DFT results

SrGdFe4C4 (P4/mmm) was studied in DFT-r2SCAN, where its mean interband ε2 from 800 to 2500 nm equals 27.
Within r2SCAN+rVV10, La2Ge2Bi (Cmmm) is found to have a mean interband ε2 from 800 to 2500 nm of 27.
Within DFT-r2SCAN, Sr2AuZn4Si3 (P-4m2) is found to have a mean interband ε2 from 800 to 2500 nm of 17.
Within DFT-r2SCAN, InMo6Se8 Chevrel phase is found to have a mean interband ε2 from 800 to 2500 nm of 9.1.
Ba2InBi2 (Cmc21) was studied in r2SCAN+rVV10, where its mean interband ε2 from 800 to 2500 nm equals 7.2.
Sc5Ru4Ir (P4/mmm) was studied in DFT-r2SCAN, where its mean interband ε2 from 800 to 2500 nm equals 15.
C11b Hf2Cu was studied in DFT-r2SCAN, where its mean interband ε2 from 800 to 2500 nm equals 38.
Within DFT-r2SCAN, NiPd3Sb8 (R-3) is found to have a mean interband ε2 from 800 to 2500 nm of 42.
MgPd5Ag2 (I4/mmm) was studied in DFT-r2SCAN, where its mean interband ε2 from 800 to 2500 nm equals 43.
Within DFT-r2SCAN, TiRhGa2 (Cmcm) is found to have a mean interband ε2 from 800 to 2500 nm of 33.
Rh2AuGa (P4/mmm) was studied in DFT-r2SCAN, where its mean interband ε2 from 800 to 2500 nm equals 29.
Within DFT-r2SCAN, Y2RuSnSi (C2/m) is found to have a mean interband ε2 from 800 to 2500 nm of 24.
NbCr2Ni9 (P4/mmm) was studied in DFT-r2SCAN, where its mean interband ε2 from 800 to 2500 nm equals 52.
TaNbGe (Pnma) was studied in DFT-r2SCAN, where its mean interband ε2 from 800 to 2500 nm equals 41.
Ba2PdSi (Amm2) was studied in DFT-r2SCAN, where its mean interband ε2 from 800 to 2500 nm equals 17.
Pd4CuAg (P4/mmm) was studied in DFT-r2SCAN, where its mean interband ε2 from 800 to 2500 nm equals 38.
Ti2Ni2SnSb (R3m) was studied in DFT-r2SCAN, where its mean interband ε2 from 800 to 2500 nm equals 4.2.
Within DFT-r2SCAN, ZrIrPdCu (Pmmm) is found to have a mean interband ε2 from 800 to 2500 nm of 19.
Within DFT-r2SCAN, Zr2Ru (Cmcm) is found to have a mean interband ε2 from 800 to 2500 nm of 40.
La3Al2Sn4 (C2/m) was studied in DFT-r2SCAN, where its mean interband ε2 from 800 to 2500 nm equals 37.
Within DFT-r2SCAN, ZrCu4Ge2 (P42/mnm) is found to have a mean interband ε2 from 800 to 2500 nm of 35.
Sc2Sb (I4/mmm) was studied in DFT-r2SCAN, where its mean interband ε2 from 800 to 2500 nm equals 18.
IrPt3 (R-3m) was studied in DFT-r2SCAN, where its mean interband ε2 from 800 to 2500 nm equals 78.
Pt2HfGa (P63/mmc) was studied in DFT-r2SCAN, where its mean interband ε2 from 800 to 2500 nm equals 15.
Hf2CrAl (P4/mmm) was studied in DFT-r2SCAN, where its mean interband ε2 from 800 to 2500 nm equals 19.
ScHf3As4 (I4/mmm) was studied in DFT-r2SCAN, where its mean interband ε2 from 800 to 2500 nm equals 11.
Ag5Ga (C2/m) was studied in DFT-r2SCAN, where its mean interband ε2 from 800 to 2500 nm equals 32.
Within DFT-r2SCAN, YbCuBi (P63/mmc) is found to have a mean interband ε2 from 800 to 2500 nm of 14.
Li7Sn2 (Cmmm) was studied in DFT-r2SCAN, where its mean interband ε2 from 800 to 2500 nm equals 13.
Cs2NaAu2 (C2/c) was studied in DFT-r2SCAN, where its mean interband ε2 from 800 to 2500 nm equals 9.1.
Within DFT-r2SCAN, RhIr2Ga4 (I4/mmm) is found to have a mean interband ε2 from 800 to 2500 nm of 40.
Within DFT-r2SCAN, Ca2Pt5Au5 (Pmmm) is found to have a mean interband ε2 from 800 to 2500 nm of 33.